Calculated properties

Q: What does GGA-PBEsol give for 1:2 ordered perovskite Ba3CoTa2O9?
A: The formation energy is -2.8 eV per atom.

Q: What does PBE+D3(BJ) give for monoclinic LiH4BiO4 (P2/m, no. 10)?
A: The formation energy is -1.2 eV per atom.

Task: estimate the LAK result for orthorhombic KTiOSe (Pmm2, no. 25) (remark: doubtful: it includes the strain energy of another functional's geometry).
Answer: formation energy -1.8 eV per atom

Task: estimate the MS2 result for GaVO4 (Cmmm) (remark: doubtful: it includes the strain energy of another functional's geometry).
Answer: formation energy -2.2 eV per atom

Q: What does GGA-PBE give for Mn2AlAs (P21)?
A: The formation energy is -0.2 eV per atom.

Task: estimate the MACE-MPA-0 (machine-learned potential) result for Ta2Ru2IrCo3 (C2/m).
Answer: formation energy -0.3 eV per atom

Task: estimate the GGA-PBEsol result for monoclinic RbCsAu6S4 (Cm, no. 8) (remark: doubtful: it includes the strain energy of another functional's geometry).
Answer: formation energy -0.3 eV per atom

Q: What does PBE+D3(BJ) give for hexagonal MoSTe (P6_3mc, no. 186)?
A: The formation energy is -0.6 eV per atom.

Task: estimate the GGA-PBEsol result for trigonal Ga7AlP8 (P3m1, no. 156).
Answer: formation energy -0.4 eV per atom

Task: estimate the GGA-PBEsol result for Zr2Au3In3 (Amm2).
Answer: formation energy -0.4 eV per atom

Task: estimate the WC result for trigonal Hf3MoNb2N6 (P-3m1, no. 164).
Answer: formation energy -1.7 eV per atom

Task: estimate the r²SCAN result for SiGe (P63/mmc) (remark: doubtful: it includes the strain energy of another functional's geometry).
Answer: formation energy 0.5 eV per atom

Q: What does GGA-PBE give for rhombohedral Ca2Hg3Sn (R-3m, no. 166)?
A: The formation energy is -0.3 eV per atom.

Task: estimate the DFT-LDA result for monoclinic MoCrC2S2 (P2/m, no. 10) (remark: doubtful: it includes the strain energy of another functional's geometry).
Answer: formation energy 0.4 eV per atom

Q: What does SevenNet-0 (machine-learned potential) give for hexagonal RuCu (P-6m2, no. 187)?
A: The formation energy is 0.3 eV per atom.

Task: estimate the RPBE result for Ge5C3 (P3m1) (remark: doubtful: it includes the strain energy of another functional's geometry).
Answer: formation energy 0.6 eV per atom

Q: What does PBE+U give for orthorhombic CsK2Ni2O4 (Cmcm, no. 63)?
A: The formation energy is -1.3 eV per atom.

Task: estimate the PET-OMAD-S+D3(BJ) (machine-learned potential) result for GaSc2In2N5 (R3m).
Answer: formation energy -0.9 eV per atom

Q: What does r²SCAN give for monoclinic Cu3In2ScO6 (C2/m, no. 12) (remark: doubtful: it includes the strain energy of another functional's geometry)?
A: The formation energy is -1.7 eV per atom.

Task: estimate the GGA-PBEsol result for orthorhombic Ru2CoPtAl4 (Cmmm, no. 65).
Answer: formation energy -0.8 eV per atom

Q: What does GGA-PBE give for orthorhombic WMoIrPt (Pmm2, no. 25)?
A: The formation energy is -0.3 eV per atom.

Q: What does GGA-PBE give for monoclinic SnGe2Si (Cm, no. 8) (Cm-ordered, unlike-pair fraction 62%)?
A: The formation energy is 0.1 eV per atom.

Task: estimate the GGA-PBEsol result for K2LiTe3 (Cmcm).
Answer: formation energy -0.7 eV per atom

Q: What does r²SCAN give for Cd3ZnSe4 (Pc)?
A: The formation energy is -0.8 eV per atom.